Simulation summary

MoPt2 [Immm, No. 71], under an applied pressure of 4 GPa / HSE12s / near-Fermi-level density of states (DOS, window half-width ≈ 0.2 eV) 0.489 states/eV per atom / Fermi velocity averaged over the Fermi surface 6.476 10⁵ m/s
AlCo5Si4 [P4/mmm, No. 123] / DFT-PBEsol / near-Fermi-level density of states (DOS, window half-width ≈ 0.2 eV) 0.761 states/eV per atom / largest local spin magnetic moment μ_spin 0.526 Bohr magnetons
NbW7 [P4/mmm], +3.6% uniaxial strain along [110], other dimensions held / DFT (LDA) / near-Fermi-level density of states (DOS, window half-width ≈ 0.2 eV) 0.399 states/eV per atom
Cu7Fe [I4/mmm, No. 139] / DFT (LDA) / near-Fermi-level density of states (DOS, window half-width ≈ 0.2 eV) 0.631 states/eV per atom / spin polarization near the Fermi level -59.28 % / largest local spin magnetic moment μ_spin 2.660 Bohr magnetons
NbNiRu2 [P4/mmm, No. 123], -1.2% equibiaxial strain in (100) / DFT (LDA) / near-Fermi-level density of states (DOS, window half-width ≈ 0.2 eV) 0.848 states/eV per atom / Fermi velocity averaged over the Fermi surface 4.247 10⁵ m/s
Au2Ba2Zn [C2/m, No. 12], +0.8% equibiaxial strain in (001) / DFT (r2SCAN) / near-Fermi-level density of states (DOS, window half-width ≈ 0.2 eV) 0.665 states/eV per atom / strain energy E_s 0.466 meV atom⁻¹ / direction-averaged in-plane stress σ_ip (positive for tension) 0.329 GPa
WRuCo4 [F-43m] / rMS-RPBEl / near-Fermi-level density of states (DOS, window half-width ≈ 0.2 eV) 1.099 states/eV per atom / spin polarization near the Fermi level -46.46 % / largest local spin magnetic moment μ_spin 1.690 Bohr magnetons
Cu2Pd4SiY [R-3m, No. 166] / hybrid DFT (HSE06) / near-Fermi-level density of states (DOS, window half-width ≈ 0.2 eV) 0.367 states/eV per atom
AuPdTlZr [F-43m, No. 216] / DFT-PBEsol / near-Fermi-level density of states (DOS, window half-width ≈ 0.2 eV) 0.416 states/eV per atom / Fermi velocity averaged over the Fermi surface 6.106 10⁵ m/s / polycrystalline shear modulus in the Voigt-Reuss-Hill approximation 19.16 GPa / Hill Young's modulus E_H 55.06 GPa / second-order elastic constant C11 146.5 GPa / second-order elastic constant C12 145.2 GPa
Co2MnZn3 [Cmmm, No. 65] / DFT-PBEsol / near-Fermi-level density of states (DOS, window half-width ≈ 0.2 eV) 0.860 states/eV per atom / spin polarization near the Fermi level -56.92 % / largest local spin magnetic moment μ_spin 3.010 Bohr magnetons
AlFeGe [I4mm, No. 107] / PBEsol+SOC / near-Fermi-level density of states (DOS, window half-width ≈ 0.2 eV) 0.290 states/eV per atom / largest local spin magnetic moment μ_spin 1.108 Bohr magnetons / max. abs. orbital moment on a single atom 0.027 Bohr magnetons
HfSnTaTe6 [P3m1, No. 156], +3% [1-100] uniaxial strain, lateral dimensions fixed / rev-vdW-DF2 / near-Fermi-level density of states (DOS, window half-width ≈ 0.2 eV) 0.576 states/eV per atom / strain energy E_s 5.134 meV atom⁻¹ / axial stress under uniaxial loading (tensile positive) 1.940 GPa